First-principles data

Calculations on C18H12ClN5 (P-1) with r2SCAN+rVV10 yield a formation enthalpy of 0.05 eV/atom.
Calculations on Na2SmAcTe4 (P2/m) with r2SCAN+rVV10 yield a formation enthalpy of -1.60 eV/atom.
With r²SCAN, we obtain for Sr2Mg16Zn (R3m) a formation enthalpy of -0.04 eV/atom.
With r2SCAN+rVV10, we obtain for C14H12BBrF4O2 (P-1) a formation enthalpy of -0.53 eV/atom.
Calculations on Hf3Fe8Ge (R3m) with r²SCAN yield a formation enthalpy of -0.18 eV/atom.
Calculations on La8P3OSe4 (R-3m) with r2SCAN+rVV10 yield a formation enthalpy of -2.20 eV/atom.
With r²SCAN, we obtain for Zr6NiAu2 (P-62m) a formation enthalpy of -0.36 eV/atom.
With r²SCAN, we obtain for Sr3Rh2O7 (I4/mmm) a formation enthalpy of -2.03 eV/atom.
With r²SCAN, we obtain for Ca5GeSi2 (I4/mcm) a formation enthalpy of -0.63 eV/atom.
Calculations on NbV2Mo6 (P-1) with r²SCAN yield a formation enthalpy of -0.07 eV/atom.
Measurements on Mg2Ga (P-62c) find a formation enthalpy of -27.2 kJ/mol, or -0.0941 eV/atom (derived from measured fusion and liquid mixing enthalpies, fusion and mixing calorimetry). With r²SCAN, we obtain for Mg2Ga (P-62c) a formation enthalpy of -0.15 eV/atom.
Calculations on Mg3Rh2PdSn3 (P-62m) with r²SCAN yield a formation enthalpy of -0.46 eV/atom.
Calculations on ordered MgIn0.5Ga2.5 (Pbam) with r²SCAN yield a formation enthalpy of -0.03 eV/atom.
With r²SCAN, we obtain for Sc5Mg2Cu2Ag (P4/mbm) a formation enthalpy of -0.13 eV/atom.
Calculations on ThMgPd2Ge2 (P-3m1) with r²SCAN yield a formation enthalpy of -0.78 eV/atom.
Calculations on Sc2InN (Cmcm) with r²SCAN yield a formation enthalpy of -1.29 eV/atom.